Calculated properties

PBEsol run on EuRu2P2 (No. 139), P_Ru^0, 25-site supercell finished: mean outward relaxation of the nearest neighbours around the defect = 0.120 Å, maximum atomic displacement in the host lattice = 0.455 Å
r2SCAN run on PbSn4S5 (No. 79), Sn_S^0 (next to 1 Pb and 5 Sn), 30-site supercell finished: mean outward relaxation of the nearest neighbours around the defect = 0.040 Å
r2SCAN run on Cd3AsI3 (Pm), neutral As vacancy, 28-atom cell finished: mean outward relaxation of the nearest neighbours around the defect = -0.460 Å, maximum atomic displacement in the host lattice = 1.483 Å
r2SCAN run on Zr10In3Bi3 (P-62m), neutral Zr vacancy (8-fold site), 32-atom cell finished: mean outward relaxation of the nearest neighbours around the defect = -0.087 Å, maximum atomic displacement in the host lattice = 0.132 Å
r2SCAN run on Zr2Ti2NbN5 (R3m), neutral Zr vacancy (site 2 of 2), 40-atom cell finished: mean outward relaxation of the nearest neighbours around the defect = 0.061 Å
PBEsol run on Lu4B3C4 (P2/m), neutral Lu vacancy (11-fold site), 44-atom cell finished: mean outward relaxation of the nearest neighbours around the defect = 0.069 Å, maximum atomic displacement in the host lattice = 0.314 Å
r2SCAN+D3(BJ) run on CuZrBr6 (C2), neutral Zr vacancy, 32-atom cell finished: mean outward relaxation of the nearest neighbours around the defect = -0.277 Å, maximum atomic displacement in the host lattice = 0.926 Å
r2SCAN run on Cs2AuCdO (P-1), neutral Au-on-Cd antisite, 30-atom cell finished: mean outward relaxation of the nearest neighbours around the defect = 0.519 Å, maximum atomic displacement in the host lattice = 1.110 Å
r2SCAN run on RbScCr2O8 (No. 12), v_Sc^0, 48-site supercell (remark: doubtful: the cell, or its vacuum, may be too small for this result) finished: mean outward relaxation of the nearest neighbours around the defect = 0.297 Å, maximum atomic displacement in the host lattice = 1.235 Å
r2SCAN run on Lu4Rh7Ge6 (No. 229), v_Rh^0 (6-fold site), 34-site supercell finished: mean outward relaxation of the nearest neighbours around the defect = 0.076 Å, maximum atomic displacement in the host lattice = 0.076 Å
r2SCAN run on La2Pt3AgSi4 (No. 115), v_Si^0 (site 1 of 3), 40-site supercell finished: mean outward relaxation of the nearest neighbours around the defect = 0.069 Å, maximum atomic displacement in the host lattice = 0.092 Å
r2SCAN run on Nb8Ir (No. 69), Nb_Ir^0, 36-site supercell finished: mean outward relaxation of the nearest neighbours around the defect = 0.032 Å, maximum atomic displacement in the host lattice = 0.039 Å
HSE06 run on MgZrTiO5 (No. 8), v_Ti^0 (site 2 of 2), 48-site supercell finished: mean outward relaxation of the nearest neighbours around the defect = -0.009 Å, maximum atomic displacement in the host lattice = 0.774 Å
r2SCAN run on Mg2Cd3S4Te (R3m), neutral Cd-on-Mg antisite (next to 1 S and 3 Te), 40-atom cell finished: mean outward relaxation of the nearest neighbours around the defect = 0.063 Å, maximum atomic displacement in the host lattice = 0.068 Å
r2SCAN run on Pt5Cu3 (No. 166), v_Pt^0 (site 2 of 3), 32-site supercell finished: mean outward relaxation of the nearest neighbours around the defect = -0.046 Å, maximum atomic displacement in the host lattice = 0.058 Å
r2SCAN run on NbCo4Ni (No. 216), v_Ni^0, 24-site supercell finished: mean outward relaxation of the nearest neighbours around the defect = 0.021 Å, maximum atomic displacement in the host lattice = 0.034 Å